hybrid DFT (HSE06) gives S vacancy in YCuTeS in P21/c (remark: further charges may be stable) a charge-state transition level (+2/0) referenced to the VBM of 0.55 eV and a charge-state transition level (+2/0) under the CBM of 0.58 eV.
hybrid DFT (HSE06) gives Se vacancy in trigonal Se in P3121 (remark: From another starting structure this defect rearranged the whole cell, so a lower form exists, its energies are upper limits, and its levels may be wrong) a charge-state transition level (+2/+1) referenced to the VBM of 0.05 eV, a charge-state transition level (+2/+1) under the CBM of 1.52 eV, a charge-state transition level (+1/0) referenced to the VBM of 0.45 eV, a charge-state transition level (+1/0) under the CBM of 1.12 eV, a charge-state transition level (0/-1) referenced to the VBM of 0.53 eV and a charge-state transition level (0/-1) under the CBM of 1.04 eV.
DD-RSH-CAM predicts that C replacing Ga in intermetallic RuGa3 in P42/mnm, tetragonal (Wyckoff site 4c, atomic coordinates 0, 0.5, 0) (remark: further charges may be stable) has a charge-state transition level (+1/0) referenced to the VBM of 0.58 eV and a charge-state transition level (+1/0) under the CBM of 0.00 eV.
r²SCAN with HSE06 band edges predicts that In replacing Cd in CdSO4·H2O in P21/c, monoclinic has a charge-state transition level (+1/-1) referenced to the VBM of 4.28 eV and a charge-state transition level (+1/-1) under the CBM of 1.35 eV.